{"compound": "Ti2HfC3", "space_group": "#71", "system": "Y at infinite dilution", "method": "r2SCAN", "heat of solution of yttrium on the hafnium sublattice [eV]": 0.65, "heat of solution of yttrium on the hafnium sublattice at the solubility limit [eV]": 1.56, "volume change per Y atom substituting for Hf [Å³]": 5.8}